Computed values

Within PET-OMat-S (machine-learned potential), PbSnSTe(010) (Cm, #8) (10.7 Å film) is found to have a γ_surf of 0.27 J m⁻². The (100) surface of Hf3In4 (P4/mbm) (15.2 Å film) was studied in DFT-HSE06 (remark: doubtful: it includes the strain energy of another functional's geometry), where its γ_surf equals 1.45 J m⁻². Within DFT-PBEsol, MgZn2O3(10-10) (P-3m1, #164) (7.8 Å film) is found to have a γ_surf of 2.04 J m⁻². Within DFT-r2SCAN, the (101) surface of V3Rh2 (I4/mmm) (8.6 Å film) is found to have a γ_surf of 2.93 J m⁻². Within DFT (LDA), Ir4CoAl5(110) (P4/mmm, #123) (8.4 Å film) (remark: doubtful: it includes the strain energy of another functional's geometry) is found to have a γ_surf of 2.56 J m⁻². SrUO4(11-20) (R-3m, #166) (3.9 Å film) was studied in DFT-r2SCAN, where its γ_surf equals 0.72 J m⁻². Zr3Ni(110) (Cmcm, #63) (12.3 Å film) was studied in DFT-HSE06 (remark: doubtful: it includes the strain energy of another functional's geometry), where its γ_surf equals 1.90 J m⁻². Within DFT (LDA), the (10-10) surface of Zn6S5Se (P31m) (11.4 Å film) (remark: doubtful: it includes the strain energy of another functional's geometry) is found to have a γ_surf of 0.57 J m⁻². Na4AgI5(11-20) (R-3m, #166) (8.9 Å film) was studied in r²SCAN-L (remark: doubtful: it includes the strain energy of another functional's geometry), where its γ_surf equals 0.21 J m⁻². Within SevenNet-0 (machine-learned potential), the (010) surface of Ta2Ni2GeSi (Pmc21) (21.2 Å film) is found to have a γ_surf of 1.95 J m⁻². Within HSEsol, the (100) surface of Mo2RuTe4 (P-1) (13.8 Å film) (remark: doubtful: it includes the strain energy of another functional's geometry) is found to have a γ_surf of 0.28 J m⁻². Within DFT-PBEsol, the (11-20) surface of MgCu2Se2 (R-3m) (7.8 Å film) is found to have a γ_surf of 0.51 J m⁻².